Computed values

r²SCAN+rVV10 run on adsorbate-free Ir (111) facet, surface Ir atom (bonded to 9 Ir, and to In of the adsorbate; level with the adsorbate-free surface's top heavy atom; one of 3 alike) beside reacted InCl3 (split into Cl2In (on Ir) and Cl (on Ir)), adsorption density 0.98 nm⁻² (remark: other products may be lower) finished: shortest Ir-Ir bond distance = 2.64 Å, longest Ir–Ir bond length = 2.78 Å, substrate–adsorbate bond distance d(Ir–In) = 2.68 Å